Computed values

With rev-vdW-DF2, we obtain for subsurface sulfur occupying an interstitial position in Mo(110) (1.8 S atoms/nm², lowest-energy site 2.15–4.3 Å below the surface) (remark: metastable, as a structure with a displaced host atom lies over 1 eV lower) a h_S above the clean-surface top atomic plane of -4.21 angstrom, a shortest S–Mo distance of 2.13 angstrom and a Bader effective charge of S of -1.07 e.